* GaInAg₂SeTe₃ (P1, No. 1): HSE06 min. optical phonon freq. at Γ (imag. as negative) 31.25 cm⁻¹
* RuPtAl2 (P4/mmm): HSEsol min. optical phonon freq. at Γ (imag. as negative) 148.1 cm⁻¹
* BiZn₃Sr₃As₂H₃ (R3, No. 146), at 5 GPa: HSE06 min. optical phonon freq. at Γ (imag. as negative) 75.54 cm⁻¹
* B7P2As3Sb2 (R3m), +1.2% biaxial strain in the (11-20) plane: r²SCAN min. optical phonon freq. at Γ (imag. as negative) 65.86 cm⁻¹
* Ni₃PtO₆ (R3, No. 146), +3% biaxial strain in the (0001) plane: PBEsol min. optical phonon freq. at Γ (imag. as negative) 169.1 cm⁻¹
* Zn₂Hg₂CdS₅ (I-4m2, No. 119), on the lattice of CdHg2Zn2Se5: Stillinger-Weber (force field) min. optical phonon freq. at Γ (imag. as negative) 50.40 cm⁻¹
* alpha-GeSe (Pnma): r2SCAN+rVV10 min. optical phonon freq. at Γ (imag. as negative) 34.32 cm⁻¹
* InGeGaTe₃ (I4mm, No. 107): r²SCAN min. optical phonon freq. at Γ (imag. as negative) -67.19 cm⁻¹
* BiK₂YSeS₃ (Pm, No. 6): PET-OMAD-S (machine-learned potential) min. optical phonon freq. at Γ (imag. as negative) 51.56 cm⁻¹
* LiNCO (Cmcm, No. 63): r2SCAN+D3(BJ) min. optical phonon freq. at Γ (imag. as negative) 80.99 cm⁻¹
* InAl4SbAs4 (Imm2), +1.5% biaxial strain in the (001) plane: PBEsol min. optical phonon freq. at Γ (imag. as negative) 51.02 cm⁻¹
* YTlSSe (P-6m2), -2.4% uniaxial strain along [0001]: r²SCAN min. optical phonon freq. at Γ (imag. as negative) 35.97 cm⁻¹, relative permittivity ε_r (electronic contribution, averaged over directions) 6.944, orientationally averaged refractive index in the long-wavelength limit 2.635, optical birefringence (extraordinary minus ordinary) 0.103